trigonal BaAg2S2 in No. 164 / r2SCAN meta-GGA / rms vibrational amplitude of silver in the c direction at 298 K: 0.142 Å / Ag RMS displacement ⊥ c at 298 K: 0.164 Å / rms vibrational amplitude of barium in the c direction at 298 K: 0.108 Å / Ba RMS displacement ⊥ c at 298 K: 0.099 Å / rms vibrational amplitude of sulfur in the c direction at 298 K: 0.105 Å / S RMS displacement ⊥ c at 298 K: 0.106 Å